r2SCAN gives tetragonal MoGeSi [#129] a magnetic moment per atom of 0.00 μB per atom. r2SCAN gives the (001) face of tetragonal ordered Hg0.8Cd0.2Se [#119] a surface energy σ of 0.15 J/m^2. r2SCAN+rVV10 predicts that SrGa4Se7 [Pc] has a cell volume per atom of 26.2 Å³ per atom. r2SCAN, with independent particles gives tetragonal Sc4CSb2 [#139] a thin-film extinction coefficient (k) at λ = 365 nm of 2.03 and a 365 nm refractive index (RI) of the film of 2.97.